Computed values

Within PET-MAD, harmonic, on a structure that the potential relaxed and DFT didn't, the zinc platinum oxide Zn₃PtO₅ (Pbam, orthorhombic) is found to have a MLIP-predicted lowest ω_opt(Γ) (< 0 if imaginary) of 58 cm-1, a maximum phonon frequency at Γ from a machine-learned interatomic potential (no NAC) of 658 cm-1, a lowest vibrational wavenumber among modes that double the unit cell (machine-learned force field, negative when imaginary) of 36 cm-1, a wavenumber of the largest imaginary mode from a machine-learned force field (written as negative, 0 if absent) of 0 cm-1, a MLIP maximum phonon frequency of 662 cm-1 and an average phonon frequency from a machine-learning interatomic potential of 342 cm-1.